Computed values

crystal  system  functional  largest ∠I–Sn–I [°]
gaseous SnClI3⁺  doublet, cation of: chlorotriiodotin  ωB97X-D3(BJ)  118